Computed values

Within r2SCAN+rVV10 on rescaled r2SCAN geometries, S interstitial migration in IrSi [Pnma, no. 62] (S kicks out Si and takes its lattice site en route) (remark: not checked against measurements) is found to have an Em in the (100) plane (w/o ZPE) of 1.86 eV and an activation energy for migration in the (100) plane including r2SCAN zero-point energy of 1.83 eV.